Simulation summary

crystal; symmetry; system; measured; functional; result
Hf4Ni7Ge6; Im-3m; uniaxial [001] strain of +1.6%, laterally clamped; -; DFT (r2SCAN); "D(E) averaged from about 0.4 eV below to about 0.4 eV above EF 0.727 states/eV per atom; energy relative to the unstrained structure 2.610 meV/atom; uniaxial stress (tension positive) 3.821 GPa"
Hf2Zr3Ti2N7; C2/m; -3% uniaxial strain along [001], other dimensions held; -; DFT-PBEsol; "D(E) averaged from about 0.4 eV below to about 0.4 eV above EF 0.355 states/eV per atom; energy relative to the unstrained structure 18.89 meV/atom; uniaxial stress (tension positive) -18.97 GPa"
ordered NiP0.5As0.5; Amm2; 39% unlike-species pairs, Amm2 ordering; -; DFT-PBEsol; D(E) averaged from about 0.4 eV below to about 0.4 eV above EF 0.531 states/eV per atom
MgCuO2; Cm; -; -; DFT (LDA); "D(E) averaged from about 0.4 eV below to about 0.4 eV above EF 0.302 states/eV per atom; spin polarization near EF -86.79 %; maximum spin magnetic moment on a single atom 0.564 Bohr magnetons"
GaSn11; Cm; -; -; PBE+D3(BJ); D(E) averaged from about 0.4 eV below to about 0.4 eV above EF 0.458 states/eV per atom
CdMn2Te3; P3m1; uniaxial [0001] strain of +2%, laterally clamped; -; DFT-PBEsol; "D(E) averaged from about 0.4 eV below to about 0.4 eV above EF 0.290 states/eV per atom; maximum spin magnetic moment on a single atom 4.195 Bohr magnetons"
CuMnSb; I-4m2; (001)-plane biaxial strain: -1%; unstrained CuMnSb (cubic, F-43m): ordered moment = 3.9 μB (for Mn, 4.2 K); DFT-PBE; "D(E) averaged from about 0.4 eV below to about 0.4 eV above EF 0.380 states/eV per atom; maximum spin magnetic moment on a single atom 3.936 Bohr magnetons; energy relative to the unstrained structure 1.189 meV/atom; mean in-plane stress σ∥ (positive = tensile) -0.914 GPa"
Co3PtSiGe; Pm; same cell size and shape as Co3NiSiGe; -; DFT (r2SCAN); "D(E) averaged from about 0.4 eV below to about 0.4 eV above EF 0.478 states/eV per atom; spin polarization near EF -28.12 %; maximum spin magnetic moment on a single atom 1.222 Bohr magnetons"
NbMo3S8; P-6m2; -; -; PBE+D3(BJ); D(E) averaged from about 0.4 eV below to about 0.4 eV above EF 0.189 states/eV per atom
Ca2Cu6P5; I4/mmm; +2% (001) biaxial strain, out-of-plane dimension fixed; -; AM05; D(E) averaged from about 0.4 eV below to about 0.4 eV above EF 0.212 states/eV per atom
TaMnFe4; P6_3mc; -; -; DFT-PBEsol; "D(E) averaged from about 0.4 eV below to about 0.4 eV above EF 1.228 states/eV per atom; spin polarization near EF -7.84 %; maximum spin magnetic moment on a single atom 3.000 Bohr magnetons"
NbW3S7Se; Cm; [100] axis strained uniaxially by +1%; -; GFN1-xTB (tight binding); "D(E) averaged from about 0.4 eV below to about 0.4 eV above EF 0.326 states/eV per atom; energy relative to the unstrained structure 0.297 meV/atom; uniaxial stress (tension positive) 0.555 GPa"
VCo2PdSi2; P2_1/m; same cell size and shape as VCo2NiSi2; -; DFT-PBE; D(E) averaged from about 0.4 eV below to about 0.4 eV above EF 0.824 states/eV per atom
ordered TaW0.5Mo0.5S4; Pmm2; [100] axis strained uniaxially by +0.8%; -; DFT-PBE; D(E) averaged from about 0.4 eV below to about 0.4 eV above EF 0.405 states/eV per atom
Ta3Te4; P6_3/m; -; -; DFT-PBE; D(E) averaged from about 0.4 eV below to about 0.4 eV above EF 0.387 states/eV per atom
Ti6CN5; C2/m; (001)-plane biaxial strain: -3%; -; DFT-PBE; "D(E) averaged from about 0.4 eV below to about 0.4 eV above EF 0.364 states/eV per atom; energy relative to the unstrained structure 35.09 meV/atom; mean in-plane stress σ∥ (positive = tensile) -20.23 GPa"
RuCoIrPtSi8; Pmm2; -; -; DFT (r2SCAN); D(E) averaged from about 0.4 eV below to about 0.4 eV above EF 0.285 states/eV per atom
ordered Si3.5Ge0.5C3; Cm; at p = 4 GPa; -; DFT-PBEsol; D(E) averaged from about 0.4 eV below to about 0.4 eV above EF 0.161 states/eV per atom
WVO4; Cmmm; spins alternating (001) planes; -; vdW-DF2; "D(E) averaged from about 0.4 eV below to about 0.4 eV above EF 0.585 states/eV per atom; maximum spin magnetic moment on a single atom 1.651 Bohr magnetons; energy difference E − EFM (reference initialized as FM) 28.83 meV per V atom"
KW3O9; P6mm; [0001] axis strained uniaxially by +1.6%; -; DFT-PBE; "D(E) averaged from about 0.4 eV below to about 0.4 eV above EF 0.130 states/eV per atom; energy relative to the unstrained structure 5.482 meV/atom; uniaxial stress (tension positive) 7.817 GPa"
TaWSe4; P-3m1; -; -; DFT-PBE; D(E) averaged from about 0.4 eV below to about 0.4 eV above EF 0.351 states/eV per atom
Nb2CuCo; P4/mmm; -; -; DFT (r2SCAN); "D(E) averaged from about 0.4 eV below to about 0.4 eV above EF 0.759 states/eV per atom; maximum spin magnetic moment on a single atom 1.468 Bohr magnetons"
D024 HfPd3; -; -; -; DFT (r2SCAN); D(E) averaged from about 0.4 eV below to about 0.4 eV above EF 0.145 states/eV per atom
CdNi2O4; Fd-3m; ferromagnetic; -; WC; "D(E) averaged from about 0.4 eV below to about 0.4 eV above EF 0.514 states/eV per atom; spin polarization near EF 77.39 %; maximum spin magnetic moment on a single atom 0.751 Bohr magnetons"